Computed values

LaRu2CP in Cmcm; r²SCAN; occupied C 2p band centre relative to E_F: -4.31 eV; P 3p electron count per atom (filled states): 3.5; occupied P 3p band centre relative to E_F: -4.70 eV
Ag3In2SbSe6 in P-3m1; r²SCAN; occupied Sb 5s band centre relative to E_F: -8.63 eV; Sb 5p electron count per atom (filled states): 2.5; Se 4p electron count per atom (filled states): 4.6; occupied Se 4p band centre relative to E_F: -3.01 eV